Simulation summary

compound & symmetry & system & theory & remark & result \\
\hline
ordered In0.25Al0.75As & P3m1 & - & DFT-r2SCAN & - & lowest q = 0 optical phonon frequency ν_opt (minus sign if imaginary) 46.16 cm-1; orientation-averaged phonon thermal conductivity at 300 K 28.17 W m⁻¹ K⁻¹; κ_ph(300 K) perpendicular to the c axis 34.76 W m⁻¹ K⁻¹; κ_L along the c axis at 300 K 15.00 W m⁻¹ K⁻¹; average κ_L at 300 K (isotopically pure) 28.20 W m⁻¹ K⁻¹ \\
Ru4ZrMg & F-43m & in the unit cell of MgZrFe4 & DFT-r2SCAN & - & avg. NN distance r_NN 2.618 Å; avg. NN distance at the Ru site (6 neighbors) 2.480 Å \\
AlIn2AsSb2 & P3m1 & biaxially strained by -1% in the (0001) plane & LC-ωPBE & - & theoretical E_gap 4.65 eV \\
Sc2GeSe4 & R-3m & - & LDA (VWN) & - & theoretical E_gap 0.00 eV \\
GeSn4C & Cm & under 3 GPa pressure & DFT-r2SCAN & - & average volume per atom 24.6 Å3/atom \\
Al2GaZr & Fmmm & - & DFT-r2SCAN & - & average volume per atom 17.5 Å3/atom \\
CaSb2SnO6 & R3 & [1-100]–[0001] shear strain: +1.5% & DFT-r2SCAN & doubtful & energy difference ΔE with respect to the unstrained lattice 0.235 meV per atom; shear component of the stress tensor 0.301 GPa \\
SnPb3S4 & P4/mmm & - & DFT-r2SCAN & - & average volume per atom 26.2 Å3/atom \\